Simulation summary

hybrid DFT (HSE06) run on baddeleyite-type HfO₂, F_O defect, charge 0, spin 1/2, on the O site with 3 Hf at a mean 2.08 Å, about C1 symmetry, nucleus: Hf with 7 O at 2.04 to 2.26 Å, 5.66 Å from the atom with the most spin finished: local spin population from Voronoi analysis = 0.010 electrons, site-projected net spin of s character (PAW sphere) = 0.001 electrons, atomic d spin population ρd (PAW sphere) = 0.009 electrons
hybrid DFT (HSE06) run on 3C-SiC (space group F-43m), B on C's site, 3C polytype, charge 0, spin 1/2, about C1 symmetry, nucleus: Si with 3 C at 1.88 to 1.91 Å and 1 B at 1.93 Å, 1.93 Å from the atom with the most spin finished: local spin population from Voronoi analysis = 0.016 electrons, site-projected net spin of s character (PAW sphere) = -0.001 electrons, integrated p spin density inside the atomic PAW sphere = 0.005 electrons, atomic d spin population ρd (PAW sphere) = 0.008 electrons
r2SCAN on HSE06 geometries run on diamond cubic Si (space group Fd-3m), B on Si's site next to In on Si's site, charge -1, spin 1/2, about C3v symmetry, nucleus: In with 1 B at 2.46 Å and 3 Si at 2.56 Å, part of the defect, 2.46 Å from the atom with the most spin finished: local spin population from Voronoi analysis = 0.097 electrons
r2SCAN on HSE06 geometries run on alpha-quartz SiO₂, (Hᵢ–V_Si) defect complex, charge -2, spin 1/2, about C1 symmetry, nucleus: Si with 4 O at 1.60 to 1.68 Å, 3.86 Å from the atom with the most spin finished: local spin population from Voronoi analysis = 0.002 electrons
PBEsol on HSE06 geometries run on β-Si3N4 (space group P63/m), C on Si's site, charge +1, spin 1/2, about Cs symmetry, nucleus: Si with 4 N at 1.72 to 1.73 Å, 1.72 Å from the atom with the most spin finished: local spin population from Voronoi analysis = 0.012 electrons